Calculations on tetragonal Hg$_{2}$Zn$_{5}$S$_{7}$ in I-4m2 (-3% biaxial strain in the (001) plane, other dimensions held) with PBEsol yield an orientationally averaged effective hole mass (harmonic average) of 0.351 m0, an elastic strain energy of 19.35 meV per atom and an average in-plane stress (tensile positive) of -5.298 GPa.
With r2SCAN, we obtain for monoclinic NiCrF$_{5}$ in C2/c (remark: doubtful) an orientationally averaged effective hole mass (harmonic average) of 4.386 m0.
With r2SCAN+SOC, we obtain for trigonal Na$_{2}$ThAs$_{2}$ in P-3m1 (remark: doubtful) an orientationally averaged effective hole mass (harmonic average) of 0.492 m0.
With optB88-vdW, we obtain for cadmium gallium oxide spinel (at 4 GPa) an orientationally averaged effective hole mass (harmonic average) of 1.467 m0.
With PBEsol, we obtain for Pb2AuCuS2F2 in P-4m2 an orientationally averaged effective hole mass (harmonic average) of 0.633 m0.
Calculations on Zn2GaAl3O8 in Cm (on the lattice of Zn2InAl3O8) with r2SCAN (remark: doubtful) yield an orientationally averaged effective hole mass (harmonic average) of 1.929 m0.
With r2SCAN, we obtain for orthorhombic Sr$_{2}$TaNO$_{3}$ in Immm (at 2 GPa) (remark: doubtful) an orientationally averaged effective hole mass (harmonic average) of 0.357 m0.
Calculations on tetragonal LiAgTlAlS$_{4}$ in I-4 with mBJ yield an orientationally averaged effective hole mass (harmonic average) of 2.055 m0.
With PBEsol, we obtain for orthorhombic Fr$_{3}$NaBrCl$_{3}$ in Amm2 (remark: doubtful) an orientationally averaged effective hole mass (harmonic average) of 1.237 m0.
Calculations on cubic LiYRhSb in F-43m with r2SCAN+SOC yield an orientationally averaged effective hole mass (harmonic average) of 0.263 m0.
Calculations on cubic Bi$_{12}$HfO$_{20}$ in I23 with r2SCAN yield an orientationally averaged effective hole mass (harmonic average) of 0.936 m0.
With PBEsol, we obtain for Sr2HfTiO6 in I4/m (+4.5% shear strain between [001] and [110]) (remark: doubtful) an orientationally averaged effective hole mass (harmonic average) of 1.883 m0.
Calculations on tetragonal ordered Mg$_{0.5}$Cd$_{0.5}$O in P4/nmm with SOGGA yield an orientationally averaged effective hole mass (harmonic average) of 0.707 m0.
Calculations on tetragonal carbon diselenide (CSe$_{2}$) in P4$_{2}$/mnm (at 2 GPa) with GLLB-SC (remark: doubtful) yield an orientationally averaged effective hole mass (harmonic average) of 0.669 m0.
With HSE06+D3(BJ), we obtain for monoclinic Au$_{2}$N$_{2}$C$_{2}$SO in Pm (on the lattice of Ag2N2C2SO) (remark: doubtful) an orientationally averaged effective hole mass (harmonic average) of 0.978 m0.
With PBEsol, we obtain for orthorhombic RbTlLi$_{2}$Cd$_{2}$Te$_{4}$ in C222 (remark: doubtful) an orientationally averaged effective hole mass (harmonic average) of 0.482 m0.